isolated Re atom on defective free-standing ML 1T-PtSe2 (one V_Se, upper Se sublayer) was studied in r2SCAN+rVV10 (remark: this method missed its lab check; a lower state that displaces an atom of the sheet isn't counted), where its energy relative to bulk Re (at its deepest site) equals 2.48 eV.